Computed values

Co2Zn2Ga (P4/mbm)
functional: r2SCAN+SOC
orbital moment of Co for c-axis magnetisation: 0.050 μ_B
μ_orb of Co (spins ∥ a): 0.056 μ_B